DFT results

Compound	Case	Theory	Remark	Result
a-InZnO (In:Zn = 1:5)	O atom (bonded to 3 In and 1 Zn at 2.05 to 2.29 Å), melt-quench model no. 5, without defects	LAK on r2SCAN geometries	such values missed their lab check; a learned potential made the glass	¹⁷O quadrupolar coupling constant C_Q 2.12 MHz
AlP:Sn (F-43m, [Sn] = 1.5×10²¹ cm⁻³, 6.25% of the Al sublattice)	periodic neutral impurities, r2SCAN lattice of the undoped host, spin-orbit coupling neglected	DFT-r2SCAN	not checked against measurements; the Fermi level is uncertain	EF − EC 0.461 eV